DFT results

Task: estimate the r²SCAN+rVV10 result for La4H9 (P4/mmm, tetragonal).
Answer: current spin polarization (I_maj − I_min)/(I_maj + I_min) 0.0 %, √⟨v_F²⟩ 4.40 10⁵ m/s, ω_p,min over all directions 1.19 eV, ρλ figure of merit 28.5 10⁻¹⁶ Ω m², ρλ figure of merit along the optimum axis 20.3 10⁻¹⁶ Ω m² and ρλ figure of merit along the least favorable axis 146.8 10⁻¹⁶ Ω m²

Q: What does r²SCAN+rVV10 give for KZn2As2 (P-3m1)?
A: The current spin polarization (I_maj − I_min)/(I_maj + I_min) is 0.0 %, the √⟨v_F²⟩ is 4.18 10⁵ m/s, the ω_p,min over all directions is 1.10 eV, the ρλ figure of merit is 23.8 10⁻¹⁶ Ω m², the ρλ figure of merit along the optimum axis is 16.9 10⁻¹⁶ Ω m² and the ρλ figure of merit along the least favorable axis is 131.5 10⁻¹⁶ Ω m².

Task: estimate the r²SCAN+rVV10 result for Li2PdPt (Pnma, orthorhombic).
Answer: current spin polarization (I_maj − I_min)/(I_maj + I_min) 0.0 %, √⟨v_F²⟩ 8.59 10⁵ m/s, ω_p,min over all directions 3.08 eV, ρλ figure of merit 10.3 10⁻¹⁶ Ω m², ρλ figure of merit along the optimum axis 6.7 10⁻¹⁶ Ω m² and ρλ figure of merit along the least favorable axis 39.6 10⁻¹⁶ Ω m²

Q: What does r²SCAN give for Ni2B (I4/mcm, tetragonal)?
A: The current spin polarization (I_maj − I_min)/(I_maj + I_min) is 0.0 %, the ω_p,min over all directions is 4.69 eV, the plasma frequency maximized over polarization directions is 5.79 eV, the ρλ figure of merit is 7.8 10⁻¹⁶ Ω m², the ρλ figure of merit along the optimum axis is 5.8 10⁻¹⁶ Ω m² and the ρλ figure of merit along the least favorable axis is 9.3 10⁻¹⁶ Ω m².

Task: estimate the r²SCAN+rVV10 result for YThCCl2 (P3m1, trigonal).
Answer: current spin polarization (I_maj − I_min)/(I_maj + I_min) 0.0 %, √⟨v_F²⟩ 3.92 10⁵ m/s, ω_p,min over all directions 0.49 eV, ρλ figure of merit 27.3 10⁻¹⁶ Ω m², ρλ figure of merit along the optimum axis 18.5 10⁻¹⁶ Ω m² and ρλ figure of merit along the least favorable axis 696.4 10⁻¹⁶ Ω m²

Task: estimate the r²SCAN result for CsRbAu (Cmcm, orthorhombic).
Answer: current spin polarization (I_maj − I_min)/(I_maj + I_min) 0.0 %

Task: estimate the r²SCAN+rVV10 result for Ca2CuZn (Pmma, orthorhombic).
Answer: current spin polarization (I_maj − I_min)/(I_maj + I_min) 0.0 %, √⟨v_F²⟩ 5.05 10⁵ m/s, ω_p,min over all directions 3.40 eV, ρλ figure of merit 15.6 10⁻¹⁶ Ω m², ρλ figure of merit along the optimum axis 11.3 10⁻¹⁶ Ω m² and ρλ figure of merit along the least favorable axis 23.4 10⁻¹⁶ Ω m²

Task: estimate the r²SCAN result for KAu4In6 (P-6m2).
Answer: current spin polarization (I_maj − I_min)/(I_maj + I_min) 0.0 %, ω_p,min over all directions 4.52 eV, plasma frequency maximized over polarization directions 6.06 eV, ρλ figure of merit 18.0 10⁻¹⁶ Ω m², ρλ figure of merit along the optimum axis 13.2 10⁻¹⁶ Ω m² and ρλ figure of merit along the least favorable axis 22.0 10⁻¹⁶ Ω m²